DFT results

With RPBE//rev-vdW-DF2, we obtain for the elementary step H2O2* → OOH* + H* on Cl-covered Rh(111) with 6.0 preadsorbed Cl atoms per nm² (slab area 1.01 × 10⁻¹⁴ cm² per cell) (remark: any barrier to entering the layer is left out) a transition-state energy relative to the gas-phase reactant of 0.83 eV.

Calculations on CH3OH(ads) → CH2OH(ads) + H(ads) on Mo(321) at a CH2CHCH2 precoverage of 2.7 nm⁻² (slab area 1.11 × 10⁻¹⁴ cm² per cell) with r²SCAN+rVV10//rev-vdW-DF2 (remark: the same calculation in rev-vdW-DF2 missed its lab check on clean surfaces' barriers; the layer rearranges into a higher form than its reference, and a lower one may exist; any barrier to entering the layer is left out) yield a transition-state energy relative to the gas-phase reactant of -0.11 eV.